Calculated properties

compound	symmetry	case	observed	theory	result
Na2SnSTe2	P3m1, no. 156	lattice fixed to that of Ag2SnSTe2	-	DFT (PBEsol)	density of states within about 0.2 eV of the Fermi level 0.462 states/eV per atom
CdAl2	Fm-3m, no. 225	-	-	vdW-DF	density of states within about 0.2 eV of the Fermi level 0.401 states/eV per atom; mean Fermi velocity 10.79 10⁵ m/s; elastic constant C11 37.10 GPa; elastic constant C12 39.04 GPa; elastic constant C44 2.04 GPa
La3ZnIn2	P4/mmm, no. 123	-	-	optB88-vdW	density of states within about 0.2 eV of the Fermi level 0.930 states/eV per atom
ordered Hf0.5Ti0.5Au	P4mm, no. 99	pressure: 7.5 GPa	-	DFT-LDA	density of states within about 0.2 eV of the Fermi level 0.487 states/eV per atom; mean Fermi velocity 4.594 10⁵ m/s
TiTaWCu	F-43m, no. 216	-	-	DFT-LDA	density of states within about 0.2 eV of the Fermi level 0.887 states/eV per atom; mean Fermi velocity 3.569 10⁵ m/s
TaWNiCu	Pmmm, no. 47	-	-	r2SCAN+rVV10	density of states within about 0.2 eV of the Fermi level 0.709 states/eV per atom; mean Fermi velocity 4.001 10⁵ m/s
D022 vanadium trialuminide	-	-	-	DFT-LDA	density of states within about 0.2 eV of the Fermi level 0.252 states/eV per atom; mean Fermi velocity 2.036 10⁵ m/s
Ta2ZrV2N5	P3m1, no. 156	lattice fixed to that of Ta2NbV2N5	-	r2SCAN+SOC	density of states within about 0.2 eV of the Fermi level 0.225 states/eV per atom
AgIr2Cu	P4/mmm, no. 123	-	-	OFR2	density of states within about 0.2 eV of the Fermi level 1.527 states/eV per atom; mean Fermi velocity 3.106 10⁵ m/s
NiIn4	Pm-3m, no. 221	-	-	DFT (PBEsol)	density of states within about 0.2 eV of the Fermi level 0.534 states/eV per atom; shear modulus (Hill average) 19.66 GPa; Young's modulus (Hill average) 53.18 GPa; elastic constant C11 120.7 GPa; elastic constant C12 29.80 GPa; elastic constant C44 10.33 GPa
Ti3ZnAl3Si2	P-62m	on the lattice of Sc3ZnAl3Si2	-	DFT (PBEsol)	density of states within about 0.2 eV of the Fermi level 0.768 states/eV per atom; spin polarisation near the Fermi level 4.89 %; largest spin moment on one atom 0.115 μB
PdNiSi2	Pmc21	-	-	r2SCAN-L	density of states within about 0.2 eV of the Fermi level 0.262 states/eV per atom
TiV3	P4/mmm, no. 123	-	-	r2SCAN meta-GGA	density of states within about 0.2 eV of the Fermi level 1.908 states/eV per atom; mean Fermi velocity 3.148 10⁵ m/s
1T-zirconium ditelluride	-	+3% axial strain along [11-20] at fixed cross-section	-	LDA (VWN)	density of states within about 0.2 eV of the Fermi level 0.304 states/eV per atom; mean Fermi velocity 3.952 10⁵ m/s
CaHf2Pt3	P4/mmm, no. 123	-	-	AM05	density of states within about 0.2 eV of the Fermi level 0.586 states/eV per atom
Ti2Rh	I4/mmm, no. 139	-	-	mBEEF	density of states within about 0.2 eV of the Fermi level 0.426 states/eV per atom; mean Fermi velocity 4.306 10⁵ m/s
InGa3PSb3	P3m1	-	-	mBEEF	density of states within about 0.2 eV of the Fermi level 0.066 states/eV per atom
Ti4N3O	Cmmm, no. 65	lattice fixed to that of Zr4N3O	-	DFT-LDA	density of states within about 0.2 eV of the Fermi level 0.483 states/eV per atom
HfZrCoNi	Amm2	-2% biaxial strain in the (001) plane	-	HSE06 hybrid DFT	density of states within about 0.2 eV of the Fermi level 0.575 states/eV per atom; mean Fermi velocity 3.704 10⁵ m/s; energy relative to the unstrained cell 9.711 meV/atom; mean in-plane stress, positive in tension -5.054 GPa
MgHfBi	P4/nmm, no. 129	-	-	HSE06 hybrid DFT	density of states within about 0.2 eV of the Fermi level 0.238 states/eV per atom
WCo	Pmma, no. 51	(001) biaxial strain, ε_∥ = +1.5%, ε_⊥ = 0	-	TASK	density of states within about 0.2 eV of the Fermi level 0.827 states/eV per atom; mean Fermi velocity 3.954 10⁵ m/s
δ-titanium nitride	-	shear strain of +3.6% between the [001] and [110] directions	unstrained TiN (Fm-3m): plasma energy = 7 eV	r2SCAN meta-GGA	density of states within about 0.2 eV of the Fermi level 0.406 states/eV per atom; mean Fermi velocity 7.225 10⁵ m/s; Drude plasma energy (mean over directions) 7.844 eV; resistivity times mean free path, ρλ (mean over directions) 6.001 10⁻¹⁶ Ω m²; energy relative to the unstrained cell 7.041 meV/atom; shear stress 6.444 GPa
Zr3PdZn2	P4/mmm, no. 123	-	-	OFR2	density of states within about 0.2 eV of the Fermi level 0.799 states/eV per atom
PtTe5	P2/m, no. 10	shear strain of +1.12% between the [010] and [100] directions	-	DFT (PBEsol)	density of states within about 0.2 eV of the Fermi level 0.317 states/eV per atom; energy relative to the unstrained cell 0.419 meV/atom; shear stress 0.427 GPa
TiGa2Al	I4/mmm	-	-	TM	density of states within about 0.2 eV of the Fermi level 0.395 states/eV per atom; mean Fermi velocity 5.023 10⁵ m/s
IrNi	R-3m, no. 166	-	-	DFT (PBEsol)	density of states within about 0.2 eV of the Fermi level 1.525 states/eV per atom; mean Fermi velocity 3.465 10⁵ m/s; Drude plasma energy (mean over directions) 7.543 eV; Drude plasma energy (in the basal plane) 7.632 eV; Drude plasma energy (along c) 7.360 eV; resistivity times mean free path, ρλ (mean over directions) 4.227 10⁻¹⁶ Ω m²
Zr2WV3	R-3m, no. 166	lattice fixed to that of Zr2WMo3	-	DFT-LDA	density of states within about 0.2 eV of the Fermi level 1.947 states/eV per atom
PdZn2	Fm-3m	on the lattice of PdAl2	-	r2SCAN-L	density of states within about 0.2 eV of the Fermi level 0.308 states/eV per atom; mean Fermi velocity 11.04 10⁵ m/s
MgPt2Ga	P4/mmm, no. 123	-	-	MS2	density of states within about 0.2 eV of the Fermi level 0.222 states/eV per atom
TiWCu	P4/nmm, no. 129	-	-	vdW-DF2	density of states within about 0.2 eV of the Fermi level 0.554 states/eV per atom
TiAl5	Amm2, no. 38	-	-	HSE03	density of states within about 0.2 eV of the Fermi level 0.465 states/eV per atom
Mn2CrSn	F-43m, no. 216	-	-	SCAN	density of states within about 0.2 eV of the Fermi level 1.131 states/eV per atom; mean Fermi velocity 2.900 10⁵ m/s; spin polarisation near the Fermi level -55.66 %; largest spin moment on one atom 3.959 μB